First-principles data

Hf2AgZn3 (Fmmm, orthorhombic) was studied in r²SCAN, where its formation energy from the elements equals -0.16 eV per atom.
LiNbSe3 (Cc, monoclinic) was studied in r²SCAN, where its formation energy from the elements equals -1.00 eV per atom.
Within r²SCAN, LaSbO2Se (Cmcm, orthorhombic) is found to have a formation energy from the elements of -2.25 eV per atom.
LaPtGaAl2 (I4mm, tetragonal) was studied in r²SCAN, where its formation energy from the elements equals -0.99 eV per atom.